Simulation summary

formula; space group; case; functional; remark; result
Hf1 O4 Ti1; P21212; -; r2SCAN meta-GGA; -; hole effective mass (harmonic mean over directions) 1.656 m0
Ca3WO6; R-3; -; r2SCAN meta-GGA; doubtful; hole effective mass (harmonic mean over directions) 3.901 m0
SrLa2TiO6; R32; -; DFT (PBEsol); doubtful; hole effective mass (harmonic mean over directions) 3.789 m0
Lu1 Mg8 Rb2 Sb8 Y1; C2/m; (001)-plane biaxial strain: +2%; revPBE; -; hole effective mass (harmonic mean over directions) 0.215 m0
As2 Ga5 P3; R3m; -; DFT-LDA; -; hole effective mass (harmonic mean over directions) 0.122 m0
Ba2 S3 Zn1; Pnma; (001)-plane biaxial strain: -1%; WC; -; "hole effective mass (harmonic mean over directions) 0.664 m0; total energy per atom referenced to zero strain 1.429 meV/atom; average in-plane stress (tensile positive) -0.929 GPa"
Ca1 O6 Sn2 Sr1; P4/mmm; -; DFT (PBE); doubtful; hole effective mass (harmonic mean over directions) 1.042 m0
Sn3SSe5; P3m1; -; DFT-LDA; -; hole effective mass (harmonic mean over directions) 0.563 m0
KLaHf2O6; Amm2; at 8 GPa; DFT (PBEsol); doubtful; hole effective mass (harmonic mean over directions) 1.276 m0
Bi1 Li3 Se3; R3c; -; DFT (PBEsol); -; "hole effective mass (harmonic mean over directions) 0.711 m0; arithmetic mean of the Voigt and Reuss shear moduli 13.91 GPa; E_Hill 34.71 GPa; C11 46.21 GPa; C12 19.17 GPa"
Mg1 Pb1 S1 Se1; R3m; -; WC; -; hole effective mass (harmonic mean over directions) 0.631 m0
O6 Pb2 Sn1 Ti1; Fm-3m; (001)-plane biaxial strain: -1.5%; PBEsol+U; -; "hole effective mass (harmonic mean over directions) 0.484 m0; total energy per atom referenced to zero strain 6.117 meV/atom; average in-plane stress (tensile positive) -5.257 GPa"
Ge1 S2 Sn1; Pmn21; shear strain of +5.4% between the [001] and [100] directions; GLLB-SC; -; hole effective mass (harmonic mean over directions) 0.369 m0
Al3 As1 P1 Sb1; Cm; -; DFT (PBE); -; hole effective mass (harmonic mean over directions) 0.234 m0
Ga1 O6 Y3; R3; -; DFT (PBE); doubtful; hole effective mass (harmonic mean over directions) 2.774 m0
Sc3In2N5; C2/m; +1% uniaxial strain along [001], other dimensions held; DFT (PBE); doubtful: the differences between the cells may be largely numerical noise or rounding; hole effective mass (harmonic mean over directions) 0.457 m0
Hf2 O6 Sn1 Sr1; Pmm2; -; WC; -; hole effective mass (harmonic mean over directions) 0.719 m0
Ge1 Hf2 N4; P21/m; -; DFT (PBE); doubtful; hole effective mass (harmonic mean over directions) 1.293 m0
Ga2 In1 N4 Y1; Cm; -; WC; -; hole effective mass (harmonic mean over directions) 0.585 m0
anatase-type ZrO2; I41/amd; -; DFT (PBE); doubtful; hole effective mass (harmonic mean over directions) 1.879 m0
Cd1 Hg1 S4 Zn2; Cm; (010)-plane biaxial strain: -2.4%; DFT (PBE); -; "hole effective mass (harmonic mean over directions) 0.323 m0; total energy per atom referenced to zero strain 8.302 meV/atom; average in-plane stress (tensile positive) -2.239 GPa"
Ge1 Se2 Sn1; Pmc21; +2% strain along [100], no Poisson relaxation; DFT (PBE); -; hole effective mass (harmonic mean over directions) 0.388 m0
Al1 B1 Ga1 N3; Cm; at a pressure of 8 GPa; rev-vdW-DF2; doubtful; hole effective mass (harmonic mean over directions) 0.876 m0
LiF; Fm-3m; -; DFT (PBEsol); doubtful; hole effective mass (harmonic mean over directions) 2.290 m0